| Compound | Space group | Case | Method | Remark | Result |
|---|---|---|---|---|---|
| 2H-MoTe$_2$ | - | substitutional Pb on the Mo site (Pb$_{\mathrm{Mo}}$), using elemental reference phases for the atomic chemical potentials | hybrid DFT (HSE06) | a hybrid suits this metal reservoir poorly; not checked against measurements | defect formation enthalpy with the Fermi energy at midgap 3.93 eV; favored charge state for the Fermi level at the gap center 0.00 e; E$_f$(q = +1, E$_F$ = E$_{VBM}$) 3.74 eV; E$_f$(q = 0, E$_F$ = E$_{VBM}$) 3.93 eV; E$_f$(q = -1, E$_F$ = E$_{VBM}$) 4.56 eV; E$_f$(q = -2, E$_F$ = E$_{VBM}$) 5.69 eV |
| GaAlSb2 | P-4m2 | Hf on Ga's site, an ordered alloy, with the pure elements as reservoirs | r2SCAN+rVV10 with HSE06 band edges | not checked against measurements | defect formation enthalpy with the Fermi energy at midgap 1.28 eV; favored charge state for the Fermi level at the gap center 1 e |
| ordered Ga$_{0.75}$Al$_{0.25}$P | P$\bar{4}$3m | substitutional Zn on the Ga site (Zn$_{\mathrm{Ga}}$), ordered structure, atoms exchanged with the bulk elements | hybrid DFT (HSE06) | not checked against measurements | defect formation enthalpy with the Fermi energy at midgap 0.46 eV; favored charge state for the Fermi level at the gap center -1 e; E$_f$(q = -1, E$_F$ = E$_{VBM}$) 1.61 eV |
| orthorhombic PbZrO$_3$ | - | substitutional Hf on the Pb site (Hf$_{\mathrm{Pb}}$), 4-fold oxygen-coordinated 4g site, mean bond distance 2.50 Å, atomic chemical potentials fixed at their elemental reference values | rev-vdW-DF2 with HSE06 band edges | not checked against measurements | defect formation enthalpy with the Fermi energy at midgap -4.55 eV; favored charge state for the Fermi level at the gap center 2 e |
| ordered In$_{0.25}$Al$_{0.75}$As | P$\bar{4}$3m | substitutional K on the Al site (K$_{\mathrm{Al}}$), ordered structure, atoms exchanged with the bulk elements | r2SCAN with HSE06 band edges + a polaron self-interaction correction | not converged with the cell's size; not checked against measurements | defect formation enthalpy with the Fermi energy at midgap 3.10 eV; favored charge state for the Fermi level at the gap center -1 e |
| galena (PbS) | Fm$\bar{3}$m | N interstitial (N$_{\mathrm{i}}$), using elemental reference phases for the atomic chemical potentials | r2SCAN+rVV10 with HSE06 band edges | a lower state may be missing; not checked against measurements | defect formation enthalpy with the Fermi energy at midgap 2.60 eV; favored charge state for the Fermi level at the gap center -1 e |
| ordered Mg$_{0.75}$Cd$_{0.25}$Te | P$\bar{4}$3m | substitutional N on the Te site (N$_{\mathrm{Te}}$), ordered structure, atoms exchanged with the bulk elements | hybrid DFT (HSE06) | a lower state may be missing; not checked against measurements | defect formation enthalpy with the Fermi energy at midgap 2.33 eV; favored charge state for the Fermi level at the gap center -1 e; E$_f$(q = +1, E$_F$ = E$_{VBM}$) 3.11 eV; E$_f$(q = 0, E$_F$ = E$_{VBM}$) 3.35 eV; E$_f$(q = -1, E$_F$ = E$_{VBM}$) 3.71 eV |
| Ge4Se3S | P-1 | Sb on Ge's site, an ordered alloy, on the 2i site with 1 S + 2 Se neighbours at a mean 2.53 Å, with the pure elements as reservoirs | rev-vdW-DF2 with HSE06 band edges | not checked against measurements | defect formation enthalpy with the Fermi energy at midgap 0.58 eV; favored charge state for the Fermi level at the gap center 1 e |
| ordered Mg$_{0.125}$Zn$_{0.875}$Se | F$\bar{4}$3m | substitutional Ag on the Mg site (Ag$_{\mathrm{Mg}}$), ordered structure, atoms exchanged with the bulk elements | r2SCAN with HSE06 band edges | not checked against measurements | defect formation enthalpy with the Fermi energy at midgap 3.09 eV; favored charge state for the Fermi level at the gap center -1 e |
| InAl3P4 | P-43m | Pd on In's site, an ordered alloy, with the pure elements as reservoirs | hybrid DFT (HSE06) | a hybrid suits this metal reservoir poorly; not checked against measurements | defect formation enthalpy with the Fermi energy at midgap 1.78 eV; favored charge state for the Fermi level at the gap center -1 e; E$_f$(q = +1, E$_F$ = E$_{VBM}$) 1.54 eV; E$_f$(q = 0, E$_F$ = E$_{VBM}$) 1.92 eV; E$_f$(q = -1, E$_F$ = E$_{VBM}$) 2.98 eV; E$_f$(q = -2, E$_F$ = E$_{VBM}$) 4.83 eV |
| lead zirconium titanium oxide Pb$_2$ZrTiO$_6$ | R3m | substitutional Se on the O site (Se$_{\mathrm{O}}$), Wyckoff 9b, coordination shell 1 × Ti and 1 × Zr, mean distance 2.05 Å, reservoirs at μ = μ(pure element) | rev-vdW-DF2 with HSE06 band edges | a lower state may be missing; not checked against measurements | defect formation enthalpy with the Fermi energy at midgap 4.40 eV; favored charge state for the Fermi level at the gap center 0.00 e |
| hafnium oxide HfO$_2$ | P4$_2$/nmc | substitutional Ir on the Hf site (Ir$_{\mathrm{Hf}}$), using elemental reference phases for the atomic chemical potentials | r2SCAN with HSE06 band edges | not checked against measurements | defect formation enthalpy with the Fermi energy at midgap 10.57 eV; favored charge state for the Fermi level at the gap center -1 e |
| cubic dysprosium oxide | - | Ru-for-Dy substitution, Wyckoff 8a site with 6 O neighbours, mean distance 2.28 Å, chemical potentials set to the elemental phases | hybrid DFT (HSE06) | a hybrid suits this metal reservoir poorly; the guest's 4f shell is frozen; not checked against measurements | defect formation enthalpy with the Fermi energy at midgap 7.26 eV; favored charge state for the Fermi level at the gap center 1 e; E$_f$(q = +2, E$_F$ = E$_{VBM}$) 2.68 eV; E$_f$(q = +1, E$_F$ = E$_{VBM}$) 4.53 eV; E$_f$(q = 0, E$_F$ = E$_{VBM}$) 7.43 eV; E$_f$(q = -1, E$_F$ = E$_{VBM}$) 11.35 eV |
| zinc-blende InP | F-43m | Ce on In's site, with the pure elements as reservoirs | rev-vdW-DF2 with HSE06 band edges | not checked against measurements | defect formation enthalpy with the Fermi energy at midgap -0.26 eV; favored charge state for the Fermi level at the gap center 0.00 e |
| InAlP2 | P-4m2 | As on P's site, with the pure elements as reservoirs | rev-vdW-DF2 with HSE06 band edges | not checked against measurements | defect formation enthalpy with the Fermi energy at midgap 0.18 eV; favored charge state for the Fermi level at the gap center 0.00 e |
| ordered Hf$_{0.5}$Zr$_{0.5}$O$_2$ | P2$_1$ | substitutional K on the Hf site (K$_{\mathrm{Hf}}$), ordered structure, atoms exchanged with the bulk elements | hybrid DFT (HSE06) | a hybrid suits this metal reservoir poorly; not checked against measurements | defect formation enthalpy with the Fermi energy at midgap 8.58 eV; favored charge state for the Fermi level at the gap center -3 e; E$_f$(q = +2, E$_F$ = E$_{VBM}$) 10.53 eV; E$_f$(q = +1, E$_F$ = E$_{VBM}$) 11.26 eV; E$_f$(q = -1, E$_F$ = E$_{VBM}$) 13.87 eV; E$_f$(q = -3, E$_F$ = E$_{VBM}$) 17.18 eV |
| ordered In$_{0.75}$Al$_{0.25}$As | P$\bar{4}$3m | substitutional Li on the In site (Li$_{\mathrm{In}}$), ordered structure, atoms exchanged with the bulk elements | rev-vdW-DF2 with HSE06 band edges | not checked against measurements | defect formation enthalpy with the Fermi energy at midgap 0.67 eV; favored charge state for the Fermi level at the gap center -2 e |
| rhombohedral Sb2Te3 | R-3m | Ge on Sb's site, with the pure elements as reservoirs | hybrid DFT (HSE06) | an unsure finite-size correction; not checked against measurements | defect formation enthalpy with the Fermi energy at midgap -0.06 eV; E$_f$(q = -1, E$_F$ = E$_{VBM}$) 0.17 eV |
| BiSbTe$_3$ | P2/m | substitutional As on the Sb site (As$_{\mathrm{Sb}}$), ordered structure, atoms exchanged with the bulk elements | rev-vdW-DF2 with HSE06 band edges | an unsure finite-size correction; not checked against measurements | defect formation enthalpy with the Fermi energy at midgap 0.35 eV; favored charge state for the Fermi level at the gap center 0.00 e |
| Al$_7$BN$_8$ | Cm | Fe interstitial (Fe$_{\mathrm{i}}$), alloy with ordered site occupancies, growth conditions best suited to forming the defect, μ_Fe − μ_Fe(elemental) = 0 eV | r2SCAN with HSE06 band edges | a lower state may be missing; not checked against measurements | defect formation enthalpy with the Fermi energy at midgap 3.11 eV |
| B-Nb$_2$O$_5$ | C2/c | substitutional Au on the Nb site (Au$_{\mathrm{Nb}}$), using elemental reference phases for the atomic chemical potentials | rev-vdW-DF2 with HSE06 band edges | not checked against measurements | defect formation enthalpy with the Fermi energy at midgap 11.21 eV; favored charge state for the Fermi level at the gap center 0.00 e |
| sphalerite (ZnS) | - | substitutional Pt on the Zn site (Pt$_{\mathrm{Zn}}$), using elemental reference phases for the atomic chemical potentials | rev-vdW-DF2 with HSE06 band edges | not checked against measurements | defect formation enthalpy with the Fermi energy at midgap 3.19 eV; favored charge state for the Fermi level at the gap center 0.00 e |
| cristobalite-like GeSe2 | I-42d | Te on Se's site, with the pure elements as reservoirs | hybrid DFT (HSE06) | not checked against measurements | defect formation enthalpy with the Fermi energy at midgap 0.56 eV; favored charge state for the Fermi level at the gap center 0.00 e; E$_f$(q = +1, E$_F$ = E$_{VBM}$) 0.41 eV; E$_f$(q = 0, E$_F$ = E$_{VBM}$) 0.56 eV; E$_f$(q = -2, E$_F$ = E$_{VBM}$) 4.90 eV |
| ordered AlSb$_{0.125}$As$_{0.875}$ | F$\bar{4}$3m | substitutional Mo on the Al site (Mo$_{\mathrm{Al}}$), site 16e of an ordered alloy, neighbours 3×As and 1×Sb, ⟨d⟩ = 2.49 Å, all Δμ = 0 (elemental references) | r2SCAN with HSE06 band edges | not checked against measurements | defect formation enthalpy with the Fermi energy at midgap 2.83 eV; favored charge state for the Fermi level at the gap center 1 e |
| rutile TiO2 | P42/mnm | C on O's site, with the pure elements as reservoirs | hybrid DFT (HSE06) | an unsure finite-size correction; not checked against measurements | defect formation enthalpy with the Fermi energy at midgap -0.35 eV |